formula; system; theory; remark; result
amorphous In-Ga-Zn-O (In:Ga:Zn = 4:1:1); "H atom (of a hydroxyl; nearest O at 1.023 and 1.48 Å; its O has Zn at 2.04 Å (which has 4 O), In at 2.15 Å (6 O), In at 2.18 Å (6 O)) at interstitial H (charge -1; as a hydroxyl; nearest metals In at 2.4 Å, Zn at 2.6 Å, In at 2.8 Å, In at 2.8 Å and In at 3.1 Å)"; HSE06 on r2SCAN geometries; "such values missed their lab check, which had only other elements; a learned potential made the glass; metals trap two of the electrons, and in HSE06 such forms are almost never as stable as charge +1; includes a lasting rearrangement of the glass"; "C_Q (e²qQ/h) of ²H 0.151 MHz; electric field gradient asymmetry parameter 0.05"
C2H5 adsorbed on Al-terminated γ-TiAl(110); supercell area of 1.37 nm²; r2SCAN+rVV10//rev-vdW-DF2; "not checked against measurements; the surface itself rearranges; the slab's lower magnetic state isn't used"; "integral formation energy per adsorbate at 2.2 nm⁻², CH4(g)/H2(g) references 1.32 eV; integral formation energy per adsorbate at 2.9 nm⁻², CH4(g)/H2(g) references 1.30 eV; integral formation energy per adsorbate at 3.7 nm⁻², CH4(g)/H2(g) references 1.31 eV; integral formation energy per adsorbate at 4.4 nm⁻², CH4(g)/H2(g) references 1.31 eV; integral formation energy per adsorbate at 5.1 nm⁻², CH4(g)/H2(g) references 1.33 eV; integral formation energy per adsorbate at 5.8 nm⁻², CH4(g)/H2(g) references 1.34 eV"